Crystal & System & Method & Remark & Infrared band strength per cell for out-of-plane polarisation [km/mol] \\
\hline
amorphous SiO2 with 4.1 OH/nm² & band of the symmetric N-C stretch of CH3 bonded to N (one mode per cell) at the reacting site before the step O-H* + O-SiMe2(NMe2)* → (O)2SiMe2* + HNMe2 (earlier: SiMe2(NMe2)2 binds at O-H and loses NMe2 as HNMe2), 1.5 nm² supercell & rev-vdW-DF2 & not checked against measurements; one small patch, and a learned potential made the glass & 0.0 \\